DFT results

Within PBE, Te (#123) is found to have a density of states within about 0.4 eV of the Fermi energy of 0.610 states/eV per atom. Within r2SCAN, MgCdHgSe3 (P3m1) is found to have a Voigt–Reuss–Hill shear modulus of 15.10 GPa, a Young's modulus E in the Hill approximation of 41.17 GPa, a second-order elastic constant C11 of 76.00 GPa, a second-order elastic constant C12 of 40.72 GPa and a second-order elastic constant C13 of 35.20 GPa.